Computed values

trigonal HfRe3S6Te2 in P3m1
functional: r2SCAN+D3(BJ)
density: 7.987 g/cc
mean nearest-neighbour (NN) spacing: 2.476 Å
a: 3.395 Å
mean distance between the rhenium site and the 6 closest atoms: 2.497 Å

tetragonal RhAg4 in I4/m
functional: r2SCAN
density: 10.78 g/cc
mean nearest-neighbour (NN) spacing: 2.831 Å
a: 6.361 Å
lattice constant c: 4.069 Å
average distance from Ag to its 12 nearest neighbors: 2.857 Å

hexagonal Cd3AlB8 in P6/mmm
functional: r2SCAN
density: 5.959 g/cc
mean nearest-neighbour (NN) spacing: 2.052 Å
a: 3.089 Å
lattice constant c: 15.20 Å
mean distance between the cadmium site and the 12 closest atoms: 2.696 Å

rhombohedral BaPdAlIn in R3m
functional: r2SCAN
density: 5.877 g/cc
mean nearest-neighbour (NN) spacing: 2.902 Å
a: 4.537 Å
lattice constant c: 18.34 Å
mean distance between the aluminum site and the 6 closest atoms: 2.731 Å

Cd4Mg2STe5 in P3m1
functional: r2SCAN
density: 4.915 g/cc
mean nearest-neighbour (NN) spacing: 2.748 Å
a: 4.524 Å
lattice constant c: 22.27 Å
mean distance between the magnesium site and the 4 closest atoms: 2.742 Å

tetragonal CaScTaAu2 in I-4m2
functional: r2SCAN
density: 9.554 g/cc
mean nearest-neighbour (NN) spacing: 2.843 Å
a: 4.444 Å
lattice constant c: 11.61 Å
mean distance between the gold site and the 5 closest atoms: 2.710 Å

tetragonal HfRhPtIn in I-4m2
functional: r2SCAN
density: 14.42 g/cc
mean nearest-neighbour (NN) spacing: 2.845 Å
a: 4.232 Å
lattice constant c: 7.606 Å
mean distance between the hafnium site and the 12 closest atoms: 2.894 Å

orthorhombic In2BAl2Sb5 in Imm2
functional: r2SCAN
density: 5.174 g/cc
mean nearest-neighbour (NN) spacing: 2.560 Å
a: 4.324 Å
unit-cell edge length b: 21.61 Å
lattice constant c: 6.205 Å
mean distance between the boron site and the 4 closest atoms: 2.391 Å

Sn2ZnO3 in C2/m
functional: r2SCAN
density: 5.827 g/cc
mean nearest-neighbour (NN) spacing: 2.006 Å
a: 6.406 Å
unit-cell edge length b: 11.34 Å
lattice constant c: 5.568 Å
interaxial angle β in the conventional cell: 98.73 deg

cubic TiNb3 in Fm-3m
functional: r2SCAN
density: 7.655 g/cc
mean nearest-neighbour (NN) spacing: 2.844 Å
a: 6.568 Å
mean distance between the niobium site and the 8 closest atoms: 2.844 Å

half-Heusler ScAuSn, -3% strain applied along the [001] axis
functional: r2SCAN
density: 8.930 g/cc
mean nearest-neighbour (NN) spacing: 2.794 Å
shortest bond length from Au to its first coordination sphere: 2.794 Å
distance from gold to the furthest atom in its first coordination sphere: 2.794 Å
strain averaged over the two transverse directions: 1.036 %

monoclinic Ag2SCl6 in C2/m
functional: r2SCAN
density: 3.675 g/cc
mean nearest-neighbour (NN) spacing: 2.385 Å
a: 11.22 Å
unit-cell edge length b: 6.850 Å
lattice constant c: 6.353 Å
interaxial angle β in the conventional cell: 121.5 deg

orthorhombic ordered Si0.5Sn0.5 in Pnnm
functional: r2SCAN
density: 4.518 g/cc
mean nearest-neighbour (NN) spacing: 2.468 Å
a: 6.983 Å
unit-cell edge length b: 7.288 Å
lattice constant c: 4.241 Å
mean first-shell distance at the Sn site: 2.601 Å

Hf5ZrAuSn in Pmm2
functional: r2SCAN
density: 12.89 g/cc
mean nearest-neighbour (NN) spacing: 2.799 Å
a: 5.510 Å
unit-cell edge length b: 5.523 Å
lattice constant c: 5.500 Å
average distance from Zr to its 14 nearest neighbors: 3.205 Å

cubic Ba2YAsO6 in Fm-3m
functional: r2SCAN
density: 6.446 g/cc
mean nearest-neighbour (NN) spacing: 2.108 Å
a: 8.197 Å
mean distance between the yttrium site and the 6 closest atoms: 2.236 Å

trigonal BaWF6 in P312
functional: r2SCAN
density: 4.686 g/cc
mean nearest-neighbour (NN) spacing: 2.047 Å
a: 5.654 Å
lattice constant c: 5.571 Å
mean distance between the barium site and the 6 closest atoms: 2.603 Å